Computed values

At the DFT (r2SCAN) level, trigonal ordered Hg₀.₅Zn₀.₅Se₀.₅Te₀.₅ in No. 156 shows a formation enthalpy of -0.39 eV atom⁻¹. At the rev-vdW-DF2 level, a sheet of Bi2SeTe2 (two layers, turned 180°, Te over Se) shows a unit-cell parameter a of 4.307 Å, a mean NN distance of 3.034 Å, a z_max − z_min of the atomic positions of 18.67 Å and an interlayer separation d (center to center) of 11.20 Å. At the BLYP level, Mn2Al2SiGe in P4mm (1 + 1 superlattice) shows a net spin moment of 0.55 μB/atom. According to DFT-PBE, tetragonal Cs₂HgPbF₆ in No. 123 (1 + 1 superlattice) has an incompressibility of 43 GPa. According to DFT-PBEsol, orthorhombic Cu₂CoSn in No. 63 (remark: doubtful) has a largest atomic spin magnetic moment of 0.000 μ_B. At the DFT-PBEsol level, rock salt CsCl shows an electron band mass of 0.40 m_0. At the PET-OMat-S (machine-learned potential) level, orthorhombic Mg₃Zn₃S₂Se₄ in No. 31 (2 + 2 superlattice) shows a formation enthalpy of -1.01 eV atom⁻¹. According to PBE+D3+SOC, a sheet of Ga2SeS (remark: doubtful) has a conduction band minimum below the vacuum level of 3.65 eV. According to PBE+D3(BJ), MoWS2Se2 in P3m1 (2 + 2 superlattice) has a density of 7.500 g/cm^3, a mean NN distance of 2.468 Å, a unit-cell parameter a of 3.212 Å, a length of lattice vector c of 24.86 Å, an avg. distance from Mo to its 6 NNs of 2.465 Å and an avg. distance from W to its 6 NNs of 2.472 Å. According to DFT-PBEsol, Cu2ScGaO4 in P-6m2 (2 + 2 superlattice) has a V/N of 11.8 Å^3/atom. At the SCAN level, AuCu3-type ThSn₃ shows an average DOS within approximately ±0.4 eV of the Fermi level of 0.665 states/eV per atom. At the PBE+D3(BJ) level, a sheet of Pt3Se4Te2 (remark: doubtful) shows an average DOS within approximately ±0.2 eV of the Fermi level of 0.242 states/eV per atom.